| Formula | Symmetry | Method | Remark | Result |
|---|---|---|---|---|
| monoclinic Cr2Se2IBr | Pm | r2SCAN+rVV10 | - | shear modulus μ 18 GPa; modulus of elasticity 46 GPa |
| cubic MnThN3(221) surface | Pm-3m | GGA-PBEsol | perhaps lowered by a distortion | γ_surf 1.01 J/m2 |
| GaRuO3 | P21/c | r²SCAN | - | atomic volume 10.1 A^3/atom |
| BiWO4 | Pna21 | r2SCAN+U | - | formation energy per atom -1.86 eV/atom |
| triclinic La2PdSiO6 | P1 | r²SCAN | - | atomic volume 14.7 A^3/atom |
| triclinic IrTaO5 | P-1 | r2SCAN+rVV10 | - | magnetization M 0.00 μB per atom |
| RbSr2AsI2 | C2/m | r²SCAN | - | calculated minimum direct band gap 1.15 eV |
| hexagonal ZrTiMn4 | P63mc | GGA-PBEsol | - | atomic volume 13.0 A^3/atom |